First-principles data

Task: estimate the transition-state theory on RPBE with PBEsol's prefactor result for one Cu adatom at the A step of Ru(0001), the step with a square microfacet (remark: the same calculation in r2SCAN+rVV10 missed its lab check on barriers).
Answer: Γ<sub>hop</sub> per path for step descent at 25 °C 6.1e+06 s⁻¹, Γ<sub>hop</sub> per path for step descent at 100 °C 7.6e+07 s⁻¹, Γ<sub>hop</sub> per path for step descent at 250 °C 1.4e+09 s⁻¹ and Γ<sub>hop</sub> per path for step descent at 400 °C 6.8e+09 s⁻¹

Task: estimate the transition-state theory on RPBE with PBEsol's prefactor result for a single Cu adatom at an A-type step on Cu(111) with 50% Co in the edge row, at every other site (remark: the same calculation in r2SCAN+rVV10 missed its lab check on barriers; the added element's arrangement is assumed).
Answer: Γ<sub>hop</sub> per path for step descent at 25 °C 21000 s⁻¹, Γ<sub>hop</sub> per path for step descent at 100 °C 860000 s⁻¹, Γ<sub>hop</sub> per path for step descent at 250 °C 5.8e+07 s⁻¹ and Γ<sub>hop</sub> per path for step descent at 400 °C 6.1e+08 s⁻¹